Computed values

α-quartz silica, H_i-Mg_Si associate, charge 0, spin 1/2, about C1 symmetry, nucleus: H with 1 O at 0.97 Å, part of the defect, 2.61 Å from the atom with the most spin; HSE06; eigenvalue of A(¹H) closest to zero -1.46 MHz; intermediate-magnitude principal value of the ¹H hyperfine tensor -2.79 MHz; ¹H HFC Azz (principal value of largest magnitude) 4.43 MHz